compound & space group & case & functional & remark & result \\
\hline
bixbyite In2O3 & Ia-3 & Au on In's site, in its lowest form at each charge & DFT-HSE06 & its two charges lie on unlike sites or axes; not checked against measurements & (+2/0) charge transition level above the VBM at -1.5% hydrostatic volume change 1.385 eV; (+2/0) charge transition level above the VBM at +1.5% hydrostatic volume change 1.310 eV; charge transition level ε(+2/0) relative to the VBM at -2% biaxial strain in the (001) plane, most favorable defect orientation 1.337 eV; charge transition level ε(+2/0) relative to the VBM at +2% biaxial strain in the (001) plane, most favorable defect orientation 1.225 eV; (+2/0) charge transition level above the VBM at -1% strain under uniaxial stress along [110], most favorable defect orientation 1.321 eV; (+2/0) charge transition level above the VBM at +1% strain under uniaxial stress along [110], most favorable defect orientation 1.314 eV \\
4H-SiC & P63mc, no. 186 & Ag-for-Si substitution (Ag_Si), ground-state structure at each charge state q & DFT-HSE06 & the spin is unsure; not checked against measurements & (0/-1) charge transition level above the VBM at -1.5% hydrostatic volume change 1.485 eV; (0/-1) charge transition level above the VBM at +1.5% hydrostatic volume change 1.466 eV; (0/-1) charge transition level above the VBM at -2% biaxial strain in the (001) plane 1.268 eV; (0/-1) charge transition level above the VBM at +2% biaxial strain in the (001) plane 1.494 eV; (0/-1) charge transition level above the VBM at -1% strain under uniaxial stress along [100], most favorable defect orientation 1.383 eV; (0/-1) charge transition level above the VBM at +1% strain under uniaxial stress along [100], most favorable defect orientation 1.462 eV \\
zinc-blende SiGe & - & Hg-for-Si substitution (Hg_Si), ordered alloy, lowest-energy configuration for each charge state & DFT-HSE06 & the spin is unsure; not checked against measurements & (0/-1) charge transition level above the VBM at -1.5% hydrostatic volume change 0.344 eV; (0/-1) charge transition level above the VBM at +1.5% hydrostatic volume change 0.347 eV; charge transition level ε(0/-1) relative to the VBM at -2% biaxial strain in the (001) plane, most favorable defect orientation 0.313 eV; charge transition level ε(0/-1) relative to the VBM at +2% biaxial strain in the (001) plane, most favorable defect orientation 0.159 eV; (0/-1) charge transition level above the VBM at -1% strain under uniaxial stress along [110], most favorable defect orientation 0.256 eV \\
zinc-blende BN & - & vacancy-C pair (V_N–C_N), ground-state structure at each charge state q & DFT-HSE06 & not checked against measurements & (+2/+1) charge transition level above the VBM at -1.5% hydrostatic volume change 1.081 eV; (+2/+1) charge transition level above the VBM at +1.5% hydrostatic volume change 1.270 eV; charge transition level ε(+2/+1) relative to the VBM at -2% biaxial strain in the (001) plane, most favorable defect orientation 0.931 eV; charge transition level ε(+2/+1) relative to the VBM at +2% biaxial strain in the (001) plane, most favorable defect orientation 1.222 eV; (+2/+1) charge transition level above the VBM at -1% strain under uniaxial stress along [110], most favorable defect orientation 1.098 eV; (+2/+1) charge transition level above the VBM at +1% strain under uniaxial stress along [110], most favorable defect orientation 1.192 eV \\
diamond cubic Si & Fd-3m, no. 227 & substitutional Bi (Bi_Si), ground-state structure at each charge state q & DFT-HSE06 & - & (+1/0) charge transition level above the VBM at -1.5% hydrostatic volume change 1.100 eV; (+1/0) charge transition level above the VBM at +1.5% hydrostatic volume change 1.138 eV \\
wurtzite ZnO & P63mc, no. 186 & vacancy-F pair (V_Zn–F_O), ground-state structure at each charge state q & DFT-HSE06 & not checked against measurements & (0/-1) charge transition level above the VBM at -1.5% hydrostatic volume change 0.770 eV; (0/-1) charge transition level above the VBM at +1.5% hydrostatic volume change 0.821 eV; (0/-1) charge transition level above the VBM at -2% biaxial strain in the (001) plane 0.761 eV; (0/-1) charge transition level above the VBM at +2% biaxial strain in the (001) plane 0.826 eV; (0/-1) charge transition level above the VBM at -1% strain under uniaxial stress along [100], most favorable defect orientation 0.779 eV; (0/-1) charge transition level above the VBM at +1% strain under uniaxial stress along [100], most favorable defect orientation 0.787 eV \\
rutile GeO2 & P42/mnm & As on Ge's site next to interstitial H, in its lowest form at each charge & DFT-HSE06 & the pair may not be bound; not checked against measurements & (+2/0) charge transition level above the VBM at -1.5% hydrostatic volume change 3.168 eV; (+2/0) charge transition level above the VBM at +1.5% hydrostatic volume change 2.951 eV; (+2/0) charge transition level above the VBM at -2% biaxial strain in the (001) plane 3.223 eV; (+2/0) charge transition level above the VBM at +2% biaxial strain in the (001) plane 2.975 eV; (+2/0) charge transition level above the VBM at -1% strain under uniaxial stress along [100], most favorable defect orientation 3.083 eV; (+2/0) charge transition level above the VBM at +1% strain under uniaxial stress along [100], most favorable defect orientation 3.048 eV \\
wurtzite BeO & P63mc & Li on Be's site, in its lowest form at each charge & DFT-HSE06 & not checked against measurements & (0/-1) charge transition level above the VBM at -1.5% hydrostatic volume change 0.874 eV; (0/-1) charge transition level above the VBM at +1.5% hydrostatic volume change 0.894 eV; (0/-1) charge transition level above the VBM at -2% biaxial strain in the (001) plane 0.756 eV; (0/-1) charge transition level above the VBM at +2% biaxial strain in the (001) plane 0.897 eV; (0/-1) charge transition level above the VBM at -1% strain under uniaxial stress along [100], most favorable defect orientation 0.865 eV; (0/-1) charge transition level above the VBM at +1% strain under uniaxial stress along [100], most favorable defect orientation 0.885 eV \\
anatase TiO2 & I41/amd & Mn on Ti's site, in its lowest form at each charge & DFT-HSE06 & the supercell may bias an open shell's anisotropy; a doubtful electronic state; not checked against measurements & (0/-1) charge transition level above the VBM at -1.5% hydrostatic volume change 2.481 eV; CTL (0/-1) referenced to the valence band edge at -1% strain, uniaxial loading along [100] 2.410 eV \\
cubic Sc2O3 & - & vacancy-F pair (V_O–F_O), ground-state structure at each charge state q & DFT-HSE06 & the supercell may bias an open shell's anisotropy; its two charges lie on unlike sites or axes; not checked against measurements & (0/-1) charge transition level above the VBM at -1.5% hydrostatic volume change 5.507 eV; (0/-1) charge transition level above the VBM at +1.5% hydrostatic volume change 5.392 eV; charge transition level ε(0/-1) relative to the VBM at -2% biaxial strain in the (001) plane, most favorable defect orientation 5.533 eV; charge transition level ε(0/-1) relative to the VBM at +2% biaxial strain in the (001) plane, most favorable defect orientation 5.327 eV; (0/-1) charge transition level above the VBM at -1% strain under uniaxial stress along [110], most favorable defect orientation 5.452 eV; (0/-1) charge transition level above the VBM at +1% strain under uniaxial stress along [110], most favorable defect orientation 5.406 eV \\
sinoite (Si2N2O) & - & vacancy on the O sublattice (V_O), ground-state structure at each charge state q & DFT-HSE06 & not checked against measurements & (+2/0) charge transition level above the VBM at -1.5% hydrostatic volume change 1.260 eV; (+2/0) charge transition level above the VBM at +1.5% hydrostatic volume change 1.429 eV; (+2/0) charge transition level above the VBM at -2% biaxial strain in the (001) plane 1.155 eV; (+2/0) charge transition level above the VBM at +2% biaxial strain in the (001) plane 1.651 eV; CTL (+2/0) referenced to the valence band edge at -1% strain, uniaxial loading along [100] 1.288 eV; CTL (+2/0) referenced to the valence band edge at +1% strain, uniaxial loading along [100] 1.390 eV \\
rutile SnO2 & P42/mnm & F on O's site next to N on O's site, in its lowest form at each charge & DFT-HSE06 & the supercell may bias an open shell's anisotropy; not checked against measurements & (+1/0) charge transition level above the VBM at -1.5% hydrostatic volume change 1.897 eV; (+1/0) charge transition level above the VBM at +1.5% hydrostatic volume change 1.901 eV; (+1/0) charge transition level above the VBM at -2% biaxial strain in the (001) plane 1.917 eV; (+1/0) charge transition level above the VBM at +2% biaxial strain in the (001) plane 1.883 eV; CTL (+1/0) referenced to the valence band edge at -1% strain, uniaxial loading along [100] 1.904 eV; CTL (+1/0) referenced to the valence band edge at +1% strain, uniaxial loading along [100] 1.900 eV \\